Crystal; Space group; Case; Theory; Result; lab value
anatase hafnium(IV) oxide; -; -; DFT (r2SCAN); formation enthalpy -3.90 eV per atom; HfO2 (phase not stated): formation enthalpy -1140 kJ/mol (298 K)
monoclinic W-Mo-Co-Ni compound W2MoCo2Ni7; C2/m; -4.5% equibiaxial strain in (010); HSE12s; calculated energy band gap 0.00 eV; -